Computed values

Formula  Case  Theory  Remark  Result
dissociative electron ionisation of an isolated AsO2Cl molecule giving neutral AsO2, Cl⁺ and 2 outgoing electrons  -  PBE0-D3(BJ)//ωB97X-D3(BJ)  not checked against measurements  thermochemical threshold energy at 0 K 15.59 eV
monoclinic ZrO2, space group P21/c, doped with erbium (12.5% of cation sites) and containing 3.12% compensating oxygen vacancies  stress-free, Zr28Er4O62 SQS supercell, one configuration  LDA  not checked against measurements  mean optical permittivity 5.11